formula  symmetry  theory  result
C12H12CuN10O6  P-1, No. 2  r2SCAN+rVV10  copper electric field gradient (V_zz) -11.0 ×10²¹ V/m²; EFG asymmetry parameter η at the Cu site 0.22; absolute value of eQV_zz/h at the copper nucleus 58.7 MHz; highest nuclear quadrupole resonance frequency of copper 29.6 MHz
Bi2WO6  P4_2/mnm, No. 136  DFT-r2SCAN  bismuth electric field gradient (V_zz) 11.0 ×10²¹ V/m²; EFG asymmetry parameter η at the Bi site 0.58; absolute value of eQV_zz/h at the bismuth nucleus 112 MHz; highest nuclear quadrupole resonance frequency of bismuth 18.1 MHz; tungsten electric field gradient (V_zz) -19.3 ×10²¹ V/m²; EFG asymmetry parameter η at the W site 0.67
Cs6TaP4  P6_3mc, No. 186  r2SCAN+rVV10  tantalum electric field gradient (V_zz) 1.65 ×10²¹ V/m²; EFG asymmetry parameter η at the Ta site 0.00; absolute value of eQV_zz/h at the tantalum nucleus 127 MHz; highest nuclear quadrupole resonance frequency of tantalum 27.1 MHz
LiTlPb2Cl6  R3, No. 146  r2SCAN+rVV10  lithium electric field gradient (V_zz) 0.00 ×10²¹ V/m²; thallium electric field gradient (V_zz) 6.81 ×10²¹ V/m²; EFG asymmetry parameter η at the Tl site 0.00
Ta2FeB2  P4/mbm  DFT-r2SCAN  boron electric field gradient (V_zz) -0.21 ×10²¹ V/m²; EFG asymmetry parameter η at the B site 0.63; absolute value of eQV_zz/h at the boron nucleus 0.210 MHz; highest nuclear quadrupole resonance frequency of boron 0.112 MHz
BaAgIn2Ge  Imm2  DFT-r2SCAN  barium electric field gradient (V_zz) 3.06 ×10²¹ V/m²; EFG asymmetry parameter η at the Ba site 0.03; absolute value of eQV_zz/h at the barium nucleus 17.5 MHz; highest nuclear quadrupole resonance frequency of barium 8.73 MHz; silver electric field gradient (V_zz) -4.73 ×10²¹ V/m²; EFG asymmetry parameter η at the Ag site 0.99
YMgInGa  Pmmm, No. 47  DFT-r2SCAN  yttrium electric field gradient (V_zz) 1.67 ×10²¹ V/m²; EFG asymmetry parameter η at the Y site 0.94; magnesium electric field gradient (V_zz) 0.63 ×10²¹ V/m²; EFG asymmetry parameter η at the Mg site 0.69; absolute value of eQV_zz/h at the magnesium nucleus 3.06 MHz; highest nuclear quadrupole resonance frequency of magnesium 0.851 MHz
KCaTaS4  P2_1/m, No. 11  r2SCAN+rVV10  potassium electric field gradient (V_zz) -0.86 ×10²¹ V/m²; EFG asymmetry parameter η at the K site 0.06; absolute value of eQV_zz/h at the potassium nucleus 1.26 MHz; highest nuclear quadrupole resonance frequency of potassium 0.628 MHz; calcium electric field gradient (V_zz) 1.98 ×10²¹ V/m²; EFG asymmetry parameter η at the Ca site 0.44